{"formula": "substitutional Mo at one Se site next to a vacant Se site in the same Se plane of freestanding single-layer 2H-MoSe₂", "xc": "dielectric-dependent range-separated hybrid r2SCAN", "favoured charge state q for EF in the middle of the gap [e]": 0.00, "highest thermodynamically stable charge state [e]": 1, "lowest accessible stable charge state q [e]": -1}
{"formula": "Pt-for-Te substitution in a freestanding 2H-phase MoTe₂ monolayer", "xc": "r2SCAN+rVV10", "favoured charge state q for EF in the middle of the gap [e]": 0.00}